Bi2TaNbO8 in Pm, monoclinic was studied in TPSS (remark: doubtful: it includes the strain energy of another functional's geometry), where its E_form equals -1.97 eV atom⁻¹.

Within SevenNet-l3i5 (machine-learned potential), the neutral point defect V_O (site 5 of 5) in TaNbO5 in Pm, monoclinic (supercell size: 28 atoms, reference: pure elements) is found to have a formation energy E_f of 5.00 eV.